Computed values

Q: What does DFT (PBEsol) give for barium gallium selenide (BaGa₂Se₄) (Cccm, orthorhombic) (biaxial ε_∥ = +2.25%, (010) plane)?
A: The average volume per atom is 28.9 Å³ per atom.

Task: estimate the MACE-MPA-0 (machine-learned potential) result for FeGaZn (Pmmm).
Answer: average volume per atom 15.8 Å³ per atom

Task: estimate the PET-OMat-S (machine-learned potential) result for intermetallic TaCrW (P4̄m2, tetragonal).
Answer: average volume per atom 15.7 Å³ per atom

Task: estimate the PET-OMat-S (machine-learned potential) result for indium aluminum gallium sulfide (In₂AlGaS₄) (C2, monoclinic) (2 GPa).
Answer: average volume per atom 23.3 Å³ per atom

Task: estimate the DFT (PBEsol) result for beta1-Ni₃Si (biaxial ε_∥ = -1%, (110) plane).
Answer: average volume per atom 10.2 Å³ per atom

Q: What does r2SCAN meta-GGA give for titanium tungsten chromium nitride (TiW₂CrN₂) (P4mm, tetragonal)?
A: The average volume per atom is 11.1 Å³ per atom.

Task: estimate the SevenNet-l3i5 (machine-learned potential) result for Cu₂GeTe₄Zn (C2, monoclinic).
Answer: average volume per atom 28.0 Å³ per atom

Q: What does DFT-LDA give for GeSeZn (P3m1, trigonal)?
A: The average volume per atom is 19.1 Å³ per atom.

Q: What does vdW-DF3-opt2 give for C₂N₂Se₂Zn (C2/m, monoclinic) (0.5 GPa)?
A: The average volume per atom is 18.1 Å³ per atom.

Task: estimate the DFT (PBEsol) result for Sb₄Si₃ (P4̄3m, cubic).
Answer: average volume per atom 27.3 Å³ per atom

Task: estimate the vdW-DF3-opt1 result for Ba₅Bi₂OTe (P4/mmm, tetragonal).
Answer: average volume per atom 37.9 Å³ per atom

Task: estimate the HSE06+D3 result for InS₃Si (P3̄1m, trigonal) (+1% uniaxial strain parallel to [11̄00]).
Answer: average volume per atom 22.4 Å³ per atom